Simulation summary

At the r2SCAN+U level, Rb2VF6 (Immm) shows an atomic volume of 17.2 Å3/atom.